Simulation summary

When monoclinic GeSi2O6 (C2) (+0.8% uniaxial strain along [001]) is calculated with LDA, the energy relative to the unstrained cell is 0.285 meV/atom and the uniaxial stress, positive in tension is 0.884 GPa.
We ran HSEsol on rhombohedral MgHfO3 (R3c) and found that its calculated band gap is 6.7 eV.